First-principles data

* Pd5Cu5B2 (space group F-43m): r²SCAN ratio of the second-greatest to the greatest of the three principal plasma energies 1, share of sunlight that a flat surface absorbs 36 %, transmittance of daylight through a film 10 nm thick 24 %, plasmonic quality −ε1/ε2 at 532 nm 0.33, reflectance at 532 nm 58 %, contrast of the reflectance between polarisations at 532 nm 0 points
* 4H-InN (space group P6$_3$mc), gap: HSE06: r²SCAN, with independent particles thickness for an optical density of 3 at 193 nm 94 nm, film's refractive index n at 193 nm 2.14, film's extinction coefficient k at 193 nm 1.12
* Sb$_3$Se$_4$ (space group C2/m): r²SCAN+rVV10 density 5.85 g/cm³, energy above competing phases 95 meV/atom, cohesive energy 2.92 eV/atom, states at Fermi level 0.19 per eV per atom
* ZrNbC2 (space group P4/nmm): r²SCAN phonon-limited resistivity at 300 K along the best direction in r2SCAN 33.95 μΩ cm, ratio of the highest to the lowest resistivity by direction in r2SCAN 1.84, phonon-limited resistivity at 77 K by Ziman's formula in r2SCAN 7.80 μΩ cm, rise of the phonon-limited resistivity with temperature at 300 K in r2SCAN 0.389 % per K, Drude lifetime of the electrons at 300 K in r2SCAN 3.5 fs, plasma energy in r2SCAN 5.33 eV
* chalcopyrite NaPN2 (space group I-42d): r²SCAN bulk modulus 143 GPa
* yttrium tungsten oxide Y$_2$W$_3$O$_{12}$ (space group I4$_1$/a): r²SCAN volume 13 Å³ per atom
* I$_6$Te$_7$Tl$_2$W$_3$ (21$\bar{3}$1) surface (space group P31m): r²SCAN+rVV10 (remark: perhaps lowered by a distortion) surface energy 0.2 J/m²
* lanthanum aluminum sulfide La$_4$AlS$_3$ (space group Pm$\bar{3}$m): PBEsol calculated band gap 0.0 eV
* wurtzite SZn (space group P6$_3$mc): DD-r²SCANH with spin-orbit coupling excess of the least direct gap over the band gap by DD-r2SCANH 0.00 eV
* BiIr3S6 (space group P-31c, No. 163), temperature: 300: Boltzmann equation in PET-MAD, on a structure that the potential relaxed and DFT didn't share of the heat-carrying phonons' scattering that is by four-phonon collisions at 300 K by the Boltzmann equation in a learned potential 6.3 %, free path beyond which half of the heat is carried at 300 K by the Boltzmann equation in a learned potential 23.9 nm, lattice thermal conductivity along a at 300 K by the Boltzmann equation in a learned potential 7.04 W/(m K), lattice thermal conductivity along b at 300 K by the Boltzmann equation in a learned potential 7.04 W/(m K), lattice thermal conductivity along c at 300 K by the Boltzmann equation in a learned potential 1.66 W/(m K)
* potassium rhenium oxide KReO$_4$ (space group I4$_1$/amd): r²SCAN bulk modulus 22 GPa [experiment: KReO4 (I41/a): bulk modulus = 18 GPa]
* MgSb2 (space group I4122), temperature: 600, bands: hse06, carriers: holes, doping: 19: strained cells' stresses (r²SCAN+rVV10) longitudinal modulus, as AMSET was given it 53 GPa
* calcium beryllium germanide CaBe$_2$Ge$_2$ (space group P4/nmm), (201) surface: r²SCAN work function 3.5 eV
* KZnH2F (space group Pnma): r²SCAN net magnetic moment 0.0 μB per atom
* ordered Hf$_{0.5}$Ti$_{0.5}$O$_2$ (space group P2$_1$): HSE06 calculated band gap 4.1 eV [experiment: Hf0.5Ti0.5O2 (orthorhombic, Pbcn): optical gap = 3.42 eV (film, annealed, indirect allowed transition, XPS Hf:Ti 0.38:0.62, optical absorption)]
* potassium bismuth oxide K$_{11}$Bi$_5$O$_{12}$ (space group Cm), element: Bi: a learned potential, harmonic, on a structure that the potential relaxed and DFT didn't lowest optical phonon at Γ (negative if imaginary) by a learned potential 44 cm⁻¹, highest phonon at Γ without the LO shift by a learned potential 602 cm⁻¹, lowest phonon among the waves that double the cell (negative if imaginary) by a learned potential 31 cm⁻¹, most imaginary phonon (negative, or 0 if there is none) by a learned potential 0 cm⁻¹, top of the phonon spectrum by a learned potential 612 cm⁻¹, mean phonon frequency by a learned potential 214 cm⁻¹
* S$_5$Sc$_7$Si (space group Cmcm): r²SCAN bulk modulus 100 GPa
* ZnBeS2 (space group I-42d), carriers: both: a model fitted to full electron-phonon transport (PBEsol, on bands fitted to HSE06's, with spin-orbit coupling) best power factor with holes, as a mean over directions, by a model fitted to full matrix elements 14 μW/(cm K²)
* CsIO$_3$ (space group R3m), temperature: 300: Boltzmann equation in the hybrid HSE06 mean width of the phonons, as a share of their frequency, at 300 K by the Boltzmann equation in HSE06 9.40 %
* lanthanum rhodium arsenide LaRhAs (space group I4$_1$md), spin-orbit: if heavy: r²SCAN logarithmic mean energy of the phonons that couple in r2SCAN, with any correction for spin-orbit coupling 11.1 meV, London penetration depth without defects in r2SCAN, with any correction for spin-orbit coupling 82 nm, coherence length without defects in r2SCAN, with any correction for spin-orbit coupling 179 nm, spread of the superconducting gap over the Fermi surface in r2SCAN, with any correction for spin-orbit coupling 26 %, product of λ and the phonons' mean square energy in r2SCAN, with any correction for spin-orbit coupling 111 meV²
* AsBi$_2$GaTe$_6$ (11$\bar{2}$0) surface (space group P3m1): r²SCAN+rVV10 surface energy 0.4 J/m²
* K2Pb3ThF12 (space group P-6): HSE06 calculated band gap 6.3 eV
* SrBrF5 (space group P21/m), (111) surface: r²SCAN surface energy 0.2 J/m²
* Ge$_2$O$_6$Pt (space group P4$_2$/mnm): r²SCAN mean linear thermal expansion at 300 K in the full quasi-harmonic approximation by r2SCAN 4.5 10⁻⁶/K, share of the positive part of the expansion at 300 K that modes with a negative Grüneisen parameter cancel, by r2SCAN 2 %
* C$_6$In$_4$Te$_5$ (space group P3m1): r²SCAN+rVV10 net magnetic moment 0.0 μB per atom
* zirconium tantalum carbide ZrTaC$_2$ (space group P4/nmm): r²SCAN volume 12 Å³ per atom
* Te3Se (space group C2/m): r²SCAN+rVV10, with independent particles film's extinction coefficient k at 365 nm 3.08, film's refractive index n at 365 nm 0.29
* F$_6$NOP (001) surface (space group P$\bar{1}$): r²SCAN+rVV10 surface energy 0.3 J/m²
* barium tin sulfide BaSn$_5$S$_6$ (space group Pmn2$_1$): r²SCAN+rVV10 net magnetic moment 0.0 μB per atom
* titanium niobium tungsten carbide Ti$_3$Nb$_4$WC$_8$ (space group I4/mmm): r²SCAN density 7.69 g/cm³, cohesive energy 7.49 eV/atom, states at Fermi level 0.323 per eV per atom
* cesium molybdenum oxide Cs$_3$MoO$_4$ (space group P2$_1$/m): r²SCAN+U density 4.69 g/cm³, energy above competing phases 10 meV/atom
* lanthanum platinum silicide LaPtSi$_2$ (space group Cmcm), (001) surface: r²SCAN surface energy 1.2 J/m²